Calculated properties

SiC (silicon carbide) (#8) | DFT-PBEsol | density of states within about 0.2 eV of the Fermi energy: 0.214 states/eV per atom
NbMoS₄ (#8) | r2SCAN+rVV10 | density of states within about 0.2 eV of the Fermi energy: 0.449 states/eV per atom
NaHg₂ (#191), (101̄0) slab, 17.9 Å thick layer | revPBE | density of states within about 0.2 eV of the Fermi energy: 0.372 states/eV per atom
SrPd₂As₂ (#139) | DFT (LDA) | density of states within about 0.2 eV of the Fermi energy: 0.384 states/eV per atom
CoPd (#166), (112̄0) slab, 4.0 Å thick layer | DFT-PBE | density of states within about 0.2 eV of the Fermi energy: 1.662 states/eV per atom | spin polarization P close to the Fermi level: -77.22 % | highest spin magnetic moment among all atomic sites: 2.050 μ_B
Al₂Cu (#63), (010) slab, 11.7 Å thick layer | r2SCAN+D3(BJ)-ATM (remark: doubtful) | density of states within about 0.2 eV of the Fermi energy: 0.364 states/eV per atom
RhAl₃ (#187) | DFT-PBEsol | density of states within about 0.2 eV of the Fermi energy: 0.484 states/eV per atom
HfCu (#221), (110) slab, 11.3 Å thick layer | DFT-PBE | density of states within about 0.2 eV of the Fermi energy: 1.322 states/eV per atom
NbW₄ (#139), (110) slab, 4.5 Å thick layer | DFT-PBEsol | density of states within about 0.2 eV of the Fermi energy: 1.112 states/eV per atom
MnZn₃ (#194) | DFT-PBE | density of states within about 0.2 eV of the Fermi energy: 0.435 states/eV per atom | spin polarization P close to the Fermi level: -23.81 % | highest spin magnetic moment among all atomic sites: 3.257 μ_B; vs observed: MnZn3 (α): ordered moment 2.5 μB (for Mn, neutron diffraction)
In (indium) (#229), (110) slab, 13.2 Å thick layer | DFT (r2SCAN) | density of states within about 0.2 eV of the Fermi energy: 0.527 states/eV per atom
L11 NiCu, (112̄0) slab, 6.2 Å thick layer | DFT (LDA) | density of states within about 0.2 eV of the Fermi energy: 1.238 states/eV per atom
omega-titanium | WC | density of states within about 0.2 eV of the Fermi energy: 0.986 states/eV per atom
CoNiGeSi (P21), (001) surface, 4.5 Å film | DFT-PBE | density of states within about 0.2 eV of the Fermi energy: 0.730 states/eV per atom
MgZr (#166), (112̄0) slab, 6.1 Å thick layer | DFT-PBEsol | density of states within about 0.2 eV of the Fermi energy: 1.163 states/eV per atom
CoAl (R-3m), (10-10) surface, 6.2 Å film | DFT-PBE | density of states within about 0.2 eV of the Fermi energy: 0.968 states/eV per atom | spin polarization P close to the Fermi level: -34.67 % | highest spin magnetic moment among all atomic sites: 1.071 μ_B